compound, symmetry, theory, shear modulus [GPa], Young's modulus [GPa]
orthorhombic In2 Mg1 N4 Sn1, "Pmn2₁, No. 31", DFT-r2SCAN, 61, 160